zincblende SiC, germanium incorporated on the carbon sublattice (Ge_C), 300 K, defect conc. 1E20/cm3, q = +2, 2 unpaired e⁻, relaxation-time approx., excl. free-carrier scattering
functional: r2SCAN + T-matrix and Boltzmann transport
remark: this method missed its lab check on dopants that give free carriers; the defect's scattering is probably a little low; leaves out scattering by the defect's spin or reorientation; may not be converged in the phonon mesh; rough, as its electronic state depends on the k-points
frequency up to which the spectral thermal conductivity integrates to 50% of κ_lat: 1.9 THz
mean free path below which phonons carry 50% of the heat: 3600 nm